Computed values

compound & symmetry & method & volume per atom [A^3/atom] \\
\hline
Ag3CuAu8 & C222 & RPBE & 19.5 \\
BaSrZrNbO6 & P4mm & DFT (PBE) & 14.3 \\